DFT results

[HSE06] InAlP2 [P-4m2], Mo on In's site: nearest-neighbor Mo-P distance (charge state +1) = 2.39 Å, Mo off-site displacement, q = +1 = 0.02 Å, nearest-neighbor Mo-P distance (charge state 0) = 2.43 Å, Mo off-site displacement, q = 0 = 0.03 Å, nearest-neighbor Mo-P distance (charge state -1) = 2.36 Å, Mo off-site displacement, q = -1 = 0.01 Å
[DD-RSH-CAM] Ga3AlP4 [P-43m], substitutional molybdenum impurity at the gallium site (MoGa), an ordered alloy: nearest-neighbor Mo-P distance (charge state +1) = 2.36 Å, Mo off-site displacement, q = +1 = 0.02 Å, nearest-neighbor Mo-P distance (charge state 0) = 2.35 Å, Mo off-site displacement, q = 0 = 0.01 Å, nearest-neighbor Mo-P distance (charge state -1) = 2.34 Å, Mo off-site displacement, q = -1 = 0.02 Å